Calculated properties

HSE06 predicts that Zr2Te3Se [Cm] has a formation energy of -1.10 eV atom⁻¹.
PBEsol gives the (10-10) surface of Ti3Ir2Ge3 [P-62m] (18.3 Å film) a theoretical energy gap of 0.00 eV.
PBEsol gives platinum on the germanium site (Pt(Ge)) in stannite Cu₂HgGeS₄ [I4̄2m, tetragonal] (substitution level 1/4) a theoretical ε(lowest unoccupied) − ε(highest occupied) of 0.000 eV.
PBEsol predicts that Pb₃Sn₃S₂Se₄ [P3̄m1, trigonal] has a V/N of 26.4 Å³ per atom.
HISS predicts that the (001) surface of SnGe2 [I41/amd] (13.5 Å film, hydrogen-capped) (remark: doubtful: this k-mesh is coarse for a metal) has a VBM depth below vacuum of 4.94 eV.
PET-OMAD-S (machine-learned potential) gives Y₂AuAg₃ [P4mm, tetragonal] a formation energy of -0.49 eV atom⁻¹.
MS2 predicts that As substituting for Si in SrSi2 [P4332] (1 in 16) (remark: doubtful: it includes the strain energy of another functional's geometry) has a substitutional energy of -0.18 eV.
PBEsol predicts that ordered GaSb₀.₅As₀.₅ [Cm, monoclinic] has a V/N of 25.5 Å³ per atom.